Computed values

* diamond-cubic Ge, complex formed by a substitutional B dopant and the O interstitial, at the measured lattice, charge -1, C1 but nearly Cs symmetry, atom: the defect's O, with 1 B and 1 Ge as neighbours: r²SCAN bond angle B-O-Ge 148 degrees